Computed values

LiNb2O5 (space group Cmcm, No. 63) / r2SCAN+DMFT on the frontier bands at 600 K, paramagnetic / effective mass enhancement m*/mb (DFT+DMFT, frontier-band model): 1.3 / Sommerfeld coefficient γ per formula unit from DMFT on the frontier bands: 2.9 mJ/(mol K²) / Eg from paramagnetic frontier-band DMFT: 0.0 eV / persistent local magnetic moment along one axis in the paramagnetic state (frontier-band DMFT): 0.1 μB